Fe$_{2}$Ni$_{9}$Pt (space group P4/mmm) by DFT (PBE) => lattice constant a 3.588 Å, lattice constant c 10.70 Å, density 10.07 g/cm³, mean distance to the nearest neighbour 2.493 Å
O$_{12}$P$_{3}$RbSn$_{2}$ (space group R$\bar{3}$), -0.8% strain applied along the [0001] axis by r2SCAN meta-GGA => lattice constant a 8.360 Å, lattice constant c 23.92 Å, density 4.183 g/cm³, mean distance to the nearest neighbour 1.659 Å, shortest distance from Sn to its first shell of neighbours 2.021 Å, longest distance from Sn to its first shell of neighbours 2.047 Å; vs experiment: unstrained O12P3RbSn2 (NASICON type, R-3): a = 8.34, c = 24.007 Å (single crystal, 298 K, single-crystal X-ray diffraction), density = 4.187 g/cm³ (single crystal, 298 K, X-ray density, single-crystal X-ray diffraction)
As$_{5}$Co$_{2}$Ho$_{2}$Pr$_{2}$ (space group P$\bar{3}$m1) by DFT (PBE) => lattice constant a 4.066 Å, lattice constant c 17.09 Å
α-dialuminum trisulfide, (0001)-plane biaxial strain: +1% by DFT (PBE) => lattice constant a 6.692 Å, lattice constant c 17.22 Å, density 2.241 g/cm³, mean distance to the nearest neighbour 2.270 Å, shortest distance from S to its first shell of neighbours 2.248 Å, longest distance from S to its first shell of neighbours 2.490 Å; vs experiment: unstrained Al2S3 (P61): a = 6.423, c = 17.83 Å (single crystal, X-ray diffraction), density = 2.37 g/cm³
O$_{8}$Ta$_{2}$VZn$_{2}$ (space group C2/c) by PBE+U => lattice constant a 19.53 Å, lattice constant b 5.959 Å, lattice constant c 5.314 Å, β of the conventional cell 90.20 °
AsGa$_{4}$P$_{3}$ (space group Amm2) by DFT (PBEsol) => lattice constant a 3.886 Å, lattice constant b 7.769 Å, lattice constant c 10.98 Å, density 4.477 g/cm³, mean distance to the nearest neighbour 2.365 Å, shortest distance from P to its first shell of neighbours 2.350 Å
N$_{3}$NbTa$_{2}$ (space group P$\bar{6}$2m), (0001)-plane biaxial strain: -1% by DFT (PBE) => lattice constant a 5.062 Å, lattice constant c 5.804 Å, density 12.81 g/cm³, mean distance to the nearest neighbour 2.222 Å, shortest distance from Ta to its first shell of neighbours 2.218 Å, longest distance from Ta to its first shell of neighbours 2.228 Å
antiperovskite Sc3InN (space group Pm-3m) by DFT-LDA => lattice constant a 4.368 Å, density 5.253 g/cm³, mean distance to the nearest neighbour 2.365 Å; vs experiment: a = 4.448 Å (cubic)